DFT results

Calculations on wurtzite ZnS in #186 (temperature: 800) with Boltzmann equation in the hybrid HSE06 yield a HSE06 mean relative line width of the phonon modes at 800 K from the Peierls-Boltzmann equation of 6.03 %.